Calculated properties

aluminium nitride, substitutional Ni impurity at the Al site, neutral, 3 unpaired electrons, 1e20 defects/cm³
functional: r²SCAN + T-matrix and Boltzmann transport
remark: this method missed its lab check; leaves out scattering by the defect's spin or reorientation
⟨τ_ph-def⁻¹⟩ at 2 THz (mass difference only): 0.18 ns⁻¹
⟨τ_ph-def⁻¹⟩ at 3 THz (mass difference only): 1.1 ns⁻¹
⟨τ_ph-def⁻¹⟩ at 4 THz (mass difference only): 4.7 ns⁻¹
⟨τ_ph-def⁻¹⟩ at 6 THz (mass difference only): 70 ns⁻¹
⟨τ_ph-def⁻¹⟩ at 8 THz (mass difference only): 55 ns⁻¹
⟨τ_ph-def⁻¹⟩ at 12 THz (mass difference only): 44 ns⁻¹

indium(III) arsenide, substitutional Cl impurity at the As site, charge +2, no free-carrier scattering, 1e20 defects/cm³
functional: PBEsol (partly with r²SCAN force constants) + T-matrix and Boltzmann transport
remark: the same calculation in r2SCAN missed its lab check on dopants that give free carriers; the host's gap nearly or wholly closes in this functional
⟨τ_ph-def⁻¹⟩ at 0.5 THz (mass difference only): 0.0087 ns⁻¹
⟨τ_ph-def⁻¹⟩ at 1 THz (mass difference only): 0.22 ns⁻¹
⟨τ_ph-def⁻¹⟩ at 1.5 THz (mass difference only): 3.5 ns⁻¹
⟨τ_ph-def⁻¹⟩ at 2 THz (mass difference only): 3.4 ns⁻¹

IGZO [R3m], substitutional Fe impurity at the Ga site, ordered model, charge +1, 4 unpaired electrons, no free-carrier scattering, 1e20 defects/cm³
functional: HSE06 (partly with r²SCAN force constants) + T-matrix and Boltzmann transport
remark: the same calculation in r2SCAN missed its lab check on dopants that give free carriers; leaves out scattering by the defect's spin or reorientation; the change in the bonds probably reaches beyond the atoms calculated; the real, disordered material conducts heat much less well
⟨τ_ph-def⁻¹⟩ at 0.5 THz (mass difference only): 0.00021 ns⁻¹
⟨τ_ph-def⁻¹⟩ at 1 THz (mass difference only): 0.0032 ns⁻¹
⟨τ_ph-def⁻¹⟩ at 1.5 THz (mass difference only): 0.017 ns⁻¹
⟨τ_ph-def⁻¹⟩ at 2 THz (mass difference only): 0.050 ns⁻¹
⟨τ_ph-def⁻¹⟩ at 3 THz (mass difference only): 0.082 ns⁻¹
⟨τ_ph-def⁻¹⟩ at 4 THz (mass difference only): 0.56 ns⁻¹

zinc blende carborundum, substitutional Cd impurity at the Si site, charge -2, no free-carrier scattering, 1e20 defects/cm³
functional: HSE06 (partly with r²SCAN force constants) + T-matrix and Boltzmann transport
remark: the same calculation in r2SCAN missed its lab check on dopants that give free carriers; from a small supercell, whose images affect the defect strongly
⟨τ_ph-def⁻¹⟩ at 2 THz (mass difference only): 0.75 ns⁻¹
⟨τ_ph-def⁻¹⟩ at 3 THz (mass difference only): 5.8 ns⁻¹
⟨τ_ph-def⁻¹⟩ at 4 THz (mass difference only): 39 ns⁻¹
⟨τ_ph-def⁻¹⟩ at 6 THz (mass difference only): 340 ns⁻¹
⟨τ_ph-def⁻¹⟩ at 8 THz (mass difference only): 85 ns⁻¹
⟨τ_ph-def⁻¹⟩ at 12 THz (mass difference only): 59 ns⁻¹

diamond cubic Si [Fd-3m], Cu on Si's site, charge -1, no free-carrier scattering, 1e20 defects/cm³
functional: r²SCAN + T-matrix and Boltzmann transport
remark: this method missed its lab check on dopants that give free carriers; rough, as its electronic state depends on the k-points; sensitive to a small gap between the defect's levels
⟨τ_ph-def⁻¹⟩ at 1 THz (mass difference only): 0.045 ns⁻¹
⟨τ_ph-def⁻¹⟩ at 1.5 THz (mass difference only): 0.26 ns⁻¹
⟨τ_ph-def⁻¹⟩ at 2 THz (mass difference only): 1.1 ns⁻¹
⟨τ_ph-def⁻¹⟩ at 3 THz (mass difference only): 17 ns⁻¹
⟨τ_ph-def⁻¹⟩ at 4 THz (mass difference only): 63 ns⁻¹
⟨τ_ph-def⁻¹⟩ at 6 THz (mass difference only): 31 ns⁻¹

BN [F-43m], W on B's site, charge +1, 2 unpaired electrons, no free-carrier scattering, 1e20 defects/cm³
functional: r²SCAN + T-matrix and Boltzmann transport
remark: this method missed its lab check on dopants that give free carriers; leaves out scattering by the defect's spin or reorientation
⟨τ_ph-def⁻¹⟩ at 3 THz (mass difference only): 9.4 ns⁻¹
⟨τ_ph-def⁻¹⟩ at 4 THz (mass difference only): 83 ns⁻¹
⟨τ_ph-def⁻¹⟩ at 6 THz (mass difference only): 550 ns⁻¹
⟨τ_ph-def⁻¹⟩ at 8 THz (mass difference only): 110 ns⁻¹
⟨τ_ph-def⁻¹⟩ at 12 THz (mass difference only): 54 ns⁻¹
⟨τ_ph-def⁻¹⟩ at 16 THz (mass difference only): 54 ns⁻¹

α-aluminium oxide [R-3c], substitutional In impurity at the Al site, neutral, 1e20 defects/cm³
functional: HSE06 (partly with r²SCAN force constants) + T-matrix and Boltzmann transport
remark: the same calculation in r2SCAN missed its lab check
⟨τ_ph-def⁻¹⟩ at 2 THz (mass difference only): 1.1 ns⁻¹
⟨τ_ph-def⁻¹⟩ at 3 THz (mass difference only): 9.2 ns⁻¹
⟨τ_ph-def⁻¹⟩ at 4 THz (mass difference only): 82 ns⁻¹
⟨τ_ph-def⁻¹⟩ at 6 THz (mass difference only): 150 ns⁻¹
⟨τ_ph-def⁻¹⟩ at 8 THz (mass difference only): 76 ns⁻¹
⟨τ_ph-def⁻¹⟩ at 12 THz (mass difference only): 41 ns⁻¹

magnesia, substitutional N impurity at the O site, charge -1, no free-carrier scattering, 1e20 defects/cm³
functional: PBEsol (partly with r²SCAN force constants) + T-matrix and Boltzmann transport
remark: the same calculation in r2SCAN missed its lab check on dopants that give free carriers
⟨τ_ph-def⁻¹⟩ at 2 THz (mass difference only): 0.00060 ns⁻¹
⟨τ_ph-def⁻¹⟩ at 3 THz (mass difference only): 0.0029 ns⁻¹
⟨τ_ph-def⁻¹⟩ at 4 THz (mass difference only): 0.0087 ns⁻¹
⟨τ_ph-def⁻¹⟩ at 6 THz (mass difference only): 0.037 ns⁻¹
⟨τ_ph-def⁻¹⟩ at 8 THz (mass difference only): 0.057 ns⁻¹
⟨τ_ph-def⁻¹⟩ at 12 THz (mass difference only): 3.9 ns⁻¹

corundum-type gallia, substitutional P impurity at the O site, charge -1, no free-carrier scattering, 1e20 defects/cm³
functional: PBEsol (partly with r²SCAN force constants) + T-matrix and Boltzmann transport
remark: the same calculation in r2SCAN missed its lab check on dopants that give free carriers
⟨τ_ph-def⁻¹⟩ at 1.5 THz (mass difference only): 0.012 ns⁻¹
⟨τ_ph-def⁻¹⟩ at 2 THz (mass difference only): 0.036 ns⁻¹
⟨τ_ph-def⁻¹⟩ at 3 THz (mass difference only): 0.18 ns⁻¹
⟨τ_ph-def⁻¹⟩ at 4 THz (mass difference only): 0.37 ns⁻¹
⟨τ_ph-def⁻¹⟩ at 6 THz (mass difference only): 0.46 ns⁻¹
⟨τ_ph-def⁻¹⟩ at 8 THz (mass difference only): 12 ns⁻¹

zinc-blende GaAs [F-43m], Zr on Ga's site, charge +1, no free-carrier scattering, 1e20 defects/cm³
functional: r²SCAN + T-matrix and Boltzmann transport
remark: this method missed its lab check on dopants that give free carriers
⟨τ_ph-def⁻¹⟩ at 0.5 THz (mass difference only): 0.0011 ns⁻¹
⟨τ_ph-def⁻¹⟩ at 1 THz (mass difference only): 0.022 ns⁻¹
⟨τ_ph-def⁻¹⟩ at 1.5 THz (mass difference only): 0.20 ns⁻¹
⟨τ_ph-def⁻¹⟩ at 2 THz (mass difference only): 2.0 ns⁻¹
⟨τ_ph-def⁻¹⟩ at 3 THz (mass difference only): 3.0 ns⁻¹
⟨τ_ph-def⁻¹⟩ at 4 THz (mass difference only): 0.55 ns⁻¹

zinc blende Ge0.5Si0.5, substitutional Nb impurity at the Ge site, ordered model, charge +1, Nb relaxed off the site, no free-carrier scattering, 1e20 defects/cm³
functional: PBEsol (partly with r²SCAN force constants) + T-matrix and Boltzmann transport
remark: the same calculation in r2SCAN missed its lab check on dopants that give free carriers; from a small supercell, whose images affect the defect strongly; the real, disordered material conducts heat much less well
⟨τ_ph-def⁻¹⟩ at 0.5 THz (mass difference only): 0.00095 ns⁻¹
⟨τ_ph-def⁻¹⟩ at 1 THz (mass difference only): 0.018 ns⁻¹
⟨τ_ph-def⁻¹⟩ at 1.5 THz (mass difference only): 0.12 ns⁻¹
⟨τ_ph-def⁻¹⟩ at 2 THz (mass difference only): 0.86 ns⁻¹
⟨τ_ph-def⁻¹⟩ at 3 THz (mass difference only): 7.1 ns⁻¹
⟨τ_ph-def⁻¹⟩ at 4 THz (mass difference only): 5.3 ns⁻¹

C [Fd-3m], Cr on C's site, neutral, 2 unpaired electrons, 1e20 defects/cm³
functional: HSE06 (partly with r²SCAN force constants) + T-matrix and Boltzmann transport
remark: the same calculation in r2SCAN missed its lab check; leaves out scattering by the defect's spin or reorientation; from a small supercell, whose images affect the defect strongly
⟨τ_ph-def⁻¹⟩ at 4 THz (mass difference only): 0.55 ns⁻¹
⟨τ_ph-def⁻¹⟩ at 6 THz (mass difference only): 3.9 ns⁻¹
⟨τ_ph-def⁻¹⟩ at 8 THz (mass difference only): 22 ns⁻¹
⟨τ_ph-def⁻¹⟩ at 12 THz (mass difference only): 350 ns⁻¹
⟨τ_ph-def⁻¹⟩ at 16 THz (mass difference only): 100 ns⁻¹
⟨τ_ph-def⁻¹⟩ at 24 THz (mass difference only): 73 ns⁻¹